ordered Ge₀.₁₂₅Si₀.₈₇₅C (P3m1) by GGA-PBEsol -> conduction-band effective mass 0.36 m_e
HfGeSi2O8 (Immm) by LAK -> bulk modulus B 266 GPa
Cr2HfZrN4 (Cmmm) by GGA-PBE -> net magnetic moment μ 0.73 μB/atom
Al₃AsP₂ (P3m1), (0001) in-plane biaxial strain of +0.8% by revPBE+D3(BJ) -> hole effective mass (harmonic mean over directions) 0.325 m_e, strain energy per atom 1.569 meV atom⁻¹, average of the two in-plane principal stresses (tension taken as positive) 1.510 GPa
wurtzite GaP (P6₃mc) by GGA-PBE -> wavenumber of the lowest-lying optical phonon at the Brillouin zone centre (negative if imaginary) 76.89 cm^-1
ordered NiGe₀.₅Si₀.₅ (Pmc2₁), (010) in-plane biaxial strain of +1% by GGA-PBE -> a-axis length 3.444 Å, unit-cell parameter b 5.693 Å, unit-cell parameter c 5.352 Å, crystallographic density Dx 6.903 g/cc, average nearest-neighbor distance 2.326 Å, shortest Si–X distance (X in the first shell) 2.298 Å
AlC₃Mo₄ (P6₃/mmc), -3% [112̄0] uniaxial strain by GGA-PBEsol -> average volume per atom 11.6 Å³ per atom
ordered ZnGa₁.₅Al₀.₅O₄ (R3̄m), (0001) biaxial strain, ε∥ = +1.5%, ε⊥ = 0 by MACE-MPA-0 (machine-learned potential) -> strain energy per atom 5.905 meV atom⁻¹, average of the two in-plane principal stresses (tension taken as positive) 5.785 GPa